| compound | space group | theory | remark | energy of formation [eV per atom] |
|---|---|---|---|---|
| ZnCdSnO3 | P-3m1 | r²SCAN+rVV10 | - | -1.15 |
| Y2CuGa | P4/mmm | hybrid DFT (HSE06) | doubtful: it includes the strain energy of another functional's geometry | -0.47 |
| cubic perovskite BaNbO3 | Pm-3m | DFT (LDA) | doubtful: it includes the strain energy of another functional's geometry | -3.23 |
| ordered Ca2Al0.5Ga1.5O5 | Fmm2 | hybrid DFT (HSE06) | - | -2.61 |
| A15 V3Ga | Pm-3n | vdW-DF3-opt1 | - | -0.19 |
| PtCuPS2 | Cmc21 | PET-MAD-S 1.6 (machine-learned potential) | - | -0.55 |
| GaLa3O | Pm-3m | hybrid DFT (HSE06) | doubtful: it includes the strain energy of another functional's geometry | -1.49 |
| Zr5HfC3N3 | P3m1 | r²SCAN-L | - | -1.33 |
| yavapaiite-type BaGeP2O8 | - | revTPSS | doubtful: it includes the strain energy of another functional's geometry | -2.34 |
| Li2ThSr2Te5 | C2/m | r²SCAN+SOC | - | -1.58 |
| TaBiBa2O6 | R-3 | WC | doubtful: it includes the strain energy of another functional's geometry | -2.61 |
| InPd2Pt | P4/mmm | r²SCAN+SOC | - | -0.45 |
| Pt3S8 | R-3 | DFT-PBEsol | - | -0.22 |
| Cu2ScY | Fm-3m | hybrid DFT (HSE06) | - | -0.24 |
| Ga3NiPt2Y3 | P-62m | DFT-PBEsol | - | -0.96 |
| ordered Sn0.5Ge0.5P0.5As0.5 | R3m | DFT (LDA) | doubtful: it includes the strain energy of another functional's geometry | 0.14 |
| Na3AsS4 (sodium thioarsenate) | Pmn2_1 | AM05 | - | -0.70 |
| GaTiHfC | P-3m1 | optB88-vdW | doubtful: it includes the strain energy of another functional's geometry | -0.83 |
| SnInCu | R-3m | DFT (r2SCAN) | - | -0.01 |
| Cu2PSe4 | I-42m | MS1 | doubtful: it includes the strain energy of another functional's geometry | -0.08 |
| Pt3Si2 | R-3m | hybrid DFT (HSE06) | - | -0.54 |
| NaRbTe | P4/nmm | DFT (r2SCAN) | - | -1.22 |
| ScYNaKTe4 | P2/m | DFT (r2SCAN) | - | -1.52 |
| Ta2CN | Amm2 | DFT (LDA) | doubtful: it includes the strain energy of another functional's geometry | -1.05 |
| InNaP2Se3S3 | P1 | PET-OMat-S+D3(BJ) (machine-learned potential) | - | -0.52 |
| Mo2NiAl3 | R-3m | DFT (r2SCAN) | - | -0.39 |
| InCs2Cl5 | I4mm | AM05 | - | -1.57 |
| SnCu4Co | F-43m | DFT (r2SCAN) | not the ground state | 0.17 |
| RuTi2Zr2 | R-3m | MACE-MPA-0 (machine-learned potential) | - | -0.28 |
| Mg3BaO4 | Cmmm | vdW-DF-cx | - | -2.54 |
| ZrSnF6 | Fm-3m | DFT (r2SCAN) | - | -3.37 |
| IrGd | P6_3/mmc | DFT (r2SCAN) | - | -0.78 |